compound	symmetry	case	theory	remark	result
alpha-quartz SiO2	P3221	C on O's site next to interstitial K, net spin 2 μB at charge +1 and 1 μB at charge 0, in a metastable form at charge 0	DFT (r2SCAN)	the carrier changes its orbital on the way; from an extrapolated curve; such barriers missed their lab check, and real ones can be far lower	classical electron-capture energy barrier from the crossing of the configuration-coordinate curves, initial charge +1 0.95 eV
decomposition of SiH₂I₂* to SiHI₂* + H* over silicon-terminated NiSi₂(111) with preadsorbed nickel (15.6 atoms/nm²)	-	in-plane cell area 1.15 nm²	harmonic transition-state theory on r2SCAN+rVV10//rev-vdW-DF2	the same calculation in rev-vdW-DF2 missed its lab check on clean surfaces' barriers	log10(k_rev/s⁻¹) at 300 °C, per site at unit coverages 11.9; log10 of the reactive uptake coefficient per gas-surface collision at T = 300 °C 0.0
Mo	Im-3m	Al-P pair (Al on Mo's site and P on Mo's site), 108-site supercell, 2.90 Å apart, on lattice sites 2.73 Å apart, sharing no host neighbours	DFT (r2SCAN)	-	excess relaxation volume of the pair over the two separated defects combined 0.8 Å3; maximum displacement d_max of the host atoms 0.06 Å; q_Bader(Al) 1.04 e; shortest Al-Mo interatomic distance 2.75 Å; off-centre shift of aluminum relative to its lattice site 0.02 Å; q_Bader(P) -1.04 e
non-crystalline In–Ga–Zn oxide with [In]:[Ga]:[Zn] = 1:3:2	-	Ga atom (bonded to 3 O and 1 H; to 4 O without the defect; 1.45 Å from the defect) at an O vacancy holding one H (charge -1; as H on metal; the missing O was bonded to 2 Ga and 1 Zn; nearest metals Ga at 1.5 Å, Ga at 1.6 Å, Zn at 2.0 Å, Ga at 3.5 Å and Zn at 3.5 Å)	HSE06 on r2SCAN geometries	such values missed their lab check; a learned potential made the glass; metals trap two of the electrons, and in HSE06 such forms are almost never as stable as charge +1	⁷¹Ga NMR quadrupolar coupling parameter C_Q -16.3 MHz
Sn-doped monoclinic HfO₂ (P21/c) with 6.25% of cation sites substituted	-	epitaxially strained to the (111) plane of the polar phase at +2% biaxial strain, in its own lowest-energy orientation, single Hf₃₀Sn₂O₆₄ SQS	DFT (r2SCAN)	not checked against measurements	energy relative to the polar orthorhombic Pca2_1 film -11.1 meV per formula unit
α-AlF3(11-20)	-	reaction Al(TMEDA)* + 3 F* → Al vacancy + AlF3(TMEDA)(g) (TMEDA = tetramethylethylenediamine) at a top Al atom (originally bonded to 5 F), 1.39 nm² cell	HSE06-D3(BJ)//r2SCAN+rVV10	not checked against measurements	desorption energy (E_des) of the etch product 4.68 eV
one adsorbed Hf atom on an Ti(0001) substrate	-	-	RPBE	the same calculation in r2SCAN+rVV10 missed its lab check on barriers	hopping barrier along the easiest diffusion direction 0.028 eV
charge-compensated La/Gd co-doped polar orthorhombic Hf₀.₅Zr₀.₅O₂ (Pca2_1) with La on 3.12% and Gd on 3.12% of cation sites and vacancies on 1.56% of O sites	-	stress-free, one SQS (Hf₁₅Zr₁₅LaGdO₆₃), homogeneous switching, polar layers become spacers and spacers become polar	DFT (LDA)	not checked against measurements	energy barrier for polarization reversal 47.4 meV per formula unit; energy of the switched state relative to the initial state, with the dopant sites unchanged 19.5 meV per formula unit; ½ΔP on switching, c-axis component 50.4 μC cm⁻²
bilayer of SnSSe (S-Sn-Se from the bottom) on SnSSe (Se-Sn-S from the bottom) sliding from AcB CaB to AcB AbC stacking	-	site order: bottom to top, uppercase = anion	rev-vdW-DF2	not checked against measurements	a (fixed at the monolayer value) 3.758 Å; change in the vacuum-to-vacuum electric potential difference, top minus bottom 75.1 mV; switchable 2D sheet polarization (half the size of the change in dipole per area normal to the plane) 0.332 pC/m; 2D elastic stiffness constant C11 of the monolayer 66.6 N/m; 2D elastic stiffness constant C12 of the monolayer 16.1 N/m
polar o-Hf₀.₅Zr₀.₅O₂ co-doped on the cation sublattice with La (3.12%) and P (3.12%)	-	cell and ions relaxed to zero stress, single Hf₁₅Zr₁₅LaPO₆₄ SQS cell, single-domain state, 1 along the long axis, 3 along P measured from the fluorite phase	DFT (r2SCAN)	not checked against measurements	piezoelectric coefficient e33 -1.25 C/m²; piezoelectric coefficient e31 -1.94 C/m²; piezoelectric coefficient e32 -1.52 C/m²; piezoelectric coefficient e15 -0.21 C/m²; piezoelectric coefficient e24 0.66 C/m²
O-deficient, Y-doped monoclinic ZrO₂ (P21/c), 12.5% of cation sites holding Y and 3.12% of O sites empty for charge neutrality	-	epitaxially strained to the (001) plane of the polar phase at -2% biaxial strain, in its own lowest-energy orientation, single Zr₂₈Y₄O₆₂ SQS	r2SCAN+rVV10	not checked against measurements	mean static k value at fixed strain 18.5; static permittivity normal to the film at fixed strain, with its long axis along the film's normal and its twofold axis in the film's plane 16.4; direction-averaged optical permittivity 4.73; smallest eigenvalue of the static ε_r tensor at zero strain change 16.2; intermediate principal static dielectric constant (strain-clamped) 19.1; largest principal static dielectric constant at fixed strain 20.1
Ga vacancy point defect near the junction of GaN(0001) and Al₀.₅Ga₀.₅N lattice-coherent with it in the plane	-	GaN/Al₀.₅Ga₀.₅N, Ga-polar (0001) GaN at interface 1, 6.2 Å into GaN, 4×N coordination, E_F at VBM of GaN, against α-Ga	DFT (r2SCAN)	one site in one model; not checked against measurements	ΔE_f, charge state 0 7.45 eV; ΔE_f, charge state -1 8.39 eV; ΔE_f, charge state -2 9.73 eV; ΔE_f, charge state -3 11.49 eV
tetragonal O4 Si1 Zr1	I4₁/amd	Re dopant on a Si site (Re_Si)	DD-RSH-CAM	spin-orbit coupling matters here, and is left out; less sure for a partly filled d or f shell	(-/0) thermodynamic transition level above the valence band edge 6.11 eV; (-/0) thermodynamic transition level below the conduction band edge 1.89 eV; (3-/-) thermodynamic transition level above the valence band edge 6.82 eV; (3-/-) thermodynamic transition level below the conduction band edge 1.18 eV
adsorbed SiHCl₂ on tetragonal WSi₂(112) (Si termination, 6.4 Br/nm² preadsorbed)	-	in-plane cell area 1.24 nm²	rev-vdW-DF2	this method missed its lab check on clean surfaces; the surface itself rearranges; the layer rearranges into a higher form than its reference, and a lower one may exist; the layer has a lower arrangement that the search missed	ΔE_form with HCl, SiH₄ and H₂ gases as the energy reference -1.49 eV
Ge atom at the Cu/Ta₂N coincidence interface with Cu(111) parallel to Ta-terminated trigonal Ta₂N(0001)	-	areal solute density 1/0.72 nm⁻², commensurate 13:9 surface cells, θ = 13.9°, ε(Ta₂N) = -1.2%, -1.2%	DFT (r2SCAN)	not checked against measurements; an idealized interface, with no sites tried inside the Ta2N; the conductor would break within itself first	free-surface segregation energy of a solute from a substitutional site in bulk Cu to the Cu fracture surface (negative if bound) -0.82 eV
orthorhombic C1 Mo2	Pbcn	vacancy-mediated Ti diffusion, on the Mo site, paired with a V_Mo, axes a < c < b, rich limits from the pure elements or spontaneous vacancy formation, competing phases ignored	PBEsol on r2SCAN geometries	the same calculation in r2SCAN missed its lab check; diffusion in real samples may be far faster	Mo-rich activation energy for diffusion via equilibrium vacancies 5.70 eV; C-rich activation energy for diffusion via equilibrium vacancies 5.40 eV
clean anatase TiO₂ (101) slab	-	reaction Ti* + 2 In(CH3)3(g) → [2 In in Ti's place, with 2 CH3 adsorbed]* + Ti(CH3)4(g) at a top Ti atom (originally bonded to 5 O), surface area of 1.55 nm² per cell	HSE06-D3(BJ)//r2SCAN+rVV10	not checked against measurements; a state may be metastable	reaction energy of the conversion 1.86 eV
C-type Sc₂O₃	-	Ca dopant on a Sc site (Ca_Sc), Wyckoff 8a site with 6 O neighbours, mean distance 2.12 Å, under the most favourable growth conditions, Δμ_Ca = -5.43 eV and Δμ_Sc = -8.01 eV relative to the elemental phases	r2SCAN with HSE06 band edges	not checked against measurements	E_form at the VBM (q = +1) 1.38 eV; E_form at the VBM (q = -1) 2.81 eV; formation energy (E_F = E_g/2) -0.04 eV
vapor-phase ligand metathesis of ScBr₃ with In(CH₃)₃ giving Sc(CH₃)Br₂ and In(CH₃)₂Br	-	-	collision-limit rate theory on PBE0-D3(BJ)//ωB97X-D3(BJ)	not checked against measurements; no saddle was found, and the real rate may be far lower; the pair may be trapped as a complex	log10 of an upper bound on the high-pressure-limit rate coefficient in cm³ molecule⁻¹ s⁻¹ at 100 °C -14.0; log10 of an upper bound on the high-pressure-limit rate coefficient in cm³ molecule⁻¹ s⁻¹ at 200 °C -12.8; log10 of an upper bound on the high-pressure-limit rate coefficient in cm³ molecule⁻¹ s⁻¹ at 300 °C -12.1; log10 of an upper bound on the high-pressure-limit rate coefficient in cm³ molecule⁻¹ s⁻¹ at 400 °C -11.5
amorphous In-Ga-Zn oxide (In:Ga:Zn = 5:1:6)	-	In atom (bonded to 5 O; 2.76 Å from the defect) at an O vacancy holding one H (charge +1; as H on metal; the missing O was bonded to 3 In and 1 Zn; nearest metals Zn at 2.0 Å, In at 2.3 Å, In at 2.4 Å, In at 2.8 Å and In at 2.8 Å)	DFT (r2SCAN)	not checked against measurements; a learned potential made the glass; without the cell's charged background, about 0.2 eV higher per unit of positive charge; with the core hole its sign may differ	In 1s binding energy shift in the initial-state approximation, relative to the In mean in the pristine film -0.03 eV; initial-state ΔBE(In 1s) vs. the same atom without the defect -0.09 eV
Si₃H₈* scission to SiH₃SiH₂SiH₂* + H* on Si-terminated RhSi (011) (MnP structure type, axis convention b < a < c) precovered by 8.8 Cl nm⁻²	-	in-plane cell area 1.58 nm²	optB88-vdW//rev-vdW-DF2	the same calculation in rev-vdW-DF2 missed its lab check on clean surfaces' barriers; the barrier may be too low, as DFT didn't follow the whole path	activation energy (E_a) relative to the adsorbed reactant state 0.05 eV; reverse E_a relative to isolated adsorbed products 1.25 eV; saddle-point energy with respect to the gaseous reactant -0.51 eV
hexagonal Ga1 N1	P6₃mc	Sn_Ga at a perfect a-type screw dislocation in the basal plane, Burgers vector 1/3⟨11-20⟩, line along ⟨11-20⟩, core structure: shuffle set, in the middle of a six-membered ring, one defect per 12.7 Å of line	DFT (r2SCAN)	this method missed its lab check in Si	segregation energy to the dislocation with E_F at VBM + 0.16 eV, sign chosen so that positive means attraction 0.55 eV; segregation energy to the dislocation with E_F at VBM + 2.15 eV, sign chosen so that positive means attraction 0.55 eV
H interstitial close to the Si(001)/HfSiO₄ interface	-	0.1 Å into the amorphous HfSiO4 from interface 2, the lower (001) face of Si against HfSiO4, bonded to 2 Si at charge +1, bonded to 1 Si at charge -1, Fermi level at the VBM of Si, against H2 molecules	hybrid DFT (HSE06)	one site in one model; not checked against measurements	ΔE_f, charge state +1 0.22 eV; ΔE_f, charge state 0 1.00 eV; ΔE_f, charge state -1 1.69 eV
the reaction WBr5(g) + 5/2 CH3OH(g) → W(s) + 5/2 HCHO(g) + 5 HBr(g)	-	-	CCSD(T) with measured sublimation enthalpies	-	ΔH_rxn(298 K) 2.61 eV